First-principles data

Q: What does RPBE on r²SCAN geometries give for slip by 1/2[01-1] on the (011) plane in titanium digermanide (Fddd) (glide-plane interlayer distance 2.18 Å, b the shortest and c the longest cell axis) (remark: not checked against measurements)?
A: The unstable stacking energy, atoms relaxed only perpendicular to the fault plane is 1163 mJ/m².